Q: What does rVV10 give for a 2D sheet of S6 Se4 Sn3 Ti2 (C2/m, No. 12) (number of layers: 1)?
A: The density of states within about 0.2 eV of the Fermi level is 0.168 states/eV per atom.

Task: estimate the vdW-DF-cx result for the (10-10) face of molybdenum carbide Mo2C (P-31m, No. 162) (18.0 Å slab).
Answer: density of states within about 0.2 eV of the Fermi level 0.746 states/eV per atom

Q: What does DFT-HSE06 give for a (100)-oriented slab of intermetallic PdAu4Ag3 (thickness ≈ 10 Å, indexed as {110} in the underlying tetragonal cell, Cd substituted for the outermost Ag) (remark: doubtful)?
A: The density of states within about 0.2 eV of the Fermi level is 0.225 states/eV per atom.

Task: estimate the DFT-PBEsol result for the (001) surface of LiUN2 (I41/amd) (13.8 Å film).
Answer: density of states within about 0.2 eV of the Fermi level 0.950 states/eV per atom, spin polarisation near the Fermi level 96.84 % and largest spin moment on one atom 0.942 μB

Q: What does BEEF-vdW give for the (100) face of intermetallic U2Ni2In (P4/mbm, No. 127) (11.2 Å slab)?
A: The density of states within about 0.2 eV of the Fermi level is 2.246 states/eV per atom, the spin polarisation near the Fermi level is 60.89 % and the largest spin moment on one atom is 2.701 μB.

Q: What does DFT-HSE06 give for the potassium zirconium telluride KZrTe2 (R3m, No. 160)?
A: The density of states within about 0.2 eV of the Fermi level is 0.499 states/eV per atom and the mean Fermi velocity is 4.595 10⁵ m/s.

Task: estimate the DFT-HSE06 result for the (100) face of intermetallic V3Mo4 (I4/mmm, No. 139) (4.6 Å slab).
Answer: density of states within about 0.2 eV of the Fermi level 0.726 states/eV per atom

Q: What does optB88-vdW give for the (11-20) surface of ScHfN (P3m1) (6.4 Å film)?
A: The density of states within about 0.2 eV of the Fermi level is 0.973 states/eV per atom.

Q: What does DFT-PBEsol give for the (101) surface of WRu5Al4 (P4/mmm) (11.7 Å film)?
A: The density of states within about 0.2 eV of the Fermi level is 0.697 states/eV per atom.

Q: What does r2SCAN+D4 give for the (10-11) face of intermetallic Ag2Cu3 (R-3m, No. 166) (4.7 Å slab)?
A: The density of states within about 0.2 eV of the Fermi level is 0.266 states/eV per atom.

Task: estimate the optPBE-vdW result for a (110) film of Ca5PdAu4 (about 8 Å thick, with Ag for the outermost Au).
Answer: density of states within about 0.2 eV of the Fermi level 0.609 states/eV per atom

Q: What does DFT-PBEsol give for the (001) surface of CaCrO3 (Pnma) (7.8 Å film) (remark: not the ground state)?
A: The density of states within about 0.2 eV of the Fermi level is 0.577 states/eV per atom, the spin polarisation near the Fermi level is 99.95 % and the largest spin moment on one atom is 1.999 μB.

Q: What does DFT-HSE06 give for the (111) face of yttrium indium nitride Y6In2N (Fm-3m, No. 225) (22.1 Å slab)?
A: The density of states within about 0.2 eV of the Fermi level is 0.728 states/eV per atom.

Task: estimate the DFT-r2SCAN result for the (001) surface of PtCuAl4 (C2/m) (14.1 Å film).
Answer: density of states within about 0.2 eV of the Fermi level 0.370 states/eV per atom

Task: estimate the SCAN+rVV10 result for the (001) surface of CaRhSn2 (Cmcm) (14.9 Å film) (remark: doubtful).
Answer: density of states within about 0.2 eV of the Fermi level 0.413 states/eV per atom

Q: What does DFT-PBEsol give for the (110) face of intermetallic TaMnRuGa (F-43m, No. 216) (4.3 Å slab)?
A: The density of states within about 0.2 eV of the Fermi level is 0.833 states/eV per atom, the spin polarisation near the Fermi level is -46.76 % and the largest spin moment on one atom is 2.546 μB.

Q: What does vdW-DF3-opt2 give for the (100) surface of Ir3Zn (I4/mmm) (9.6 Å film)?
A: The density of states within about 0.2 eV of the Fermi level is 0.991 states/eV per atom.

Task: estimate the HSE03 result for the (100) surface of RuRh2Pt (I-4m2) (7.6 Å film).
Answer: density of states within about 0.2 eV of the Fermi level 1.291 states/eV per atom

Task: estimate the HSE12s result for the (101) face of intermetallic AgSn (I4/m, No. 87) (8.9 Å slab).
Answer: density of states within about 0.2 eV of the Fermi level 0.329 states/eV per atom

Task: estimate the BEEF-vdW result for the (110) face of As4 Sc5 Se1 (I4/m, No. 87) (12.1 Å slab).
Answer: density of states within about 0.2 eV of the Fermi level 0.238 states/eV per atom

Task: estimate the optPBE-vdW result for the platinum zinc silicide Pt7ZnSi2 (I4/mmm, No. 139).
Answer: density of states within about 0.2 eV of the Fermi level 0.413 states/eV per atom

Task: estimate the DFT-PBEsol result for the (11-20) face of molybdenum aluminum nitride MoAlN2 (P3m1, No. 156) (4.5 Å slab).
Answer: density of states within about 0.2 eV of the Fermi level 0.293 states/eV per atom

Q: What does DFT-PBEsol give for the (110) surface of ZrAg2In (P4mm) (4.5 Å film)?
A: The density of states within about 0.2 eV of the Fermi level is 0.906 states/eV per atom.

Task: estimate the DFT-HSE06 result for the (001) surface of Ag7Al3 (P-1) (14.0 Å film).
Answer: density of states within about 0.2 eV of the Fermi level 0.287 states/eV per atom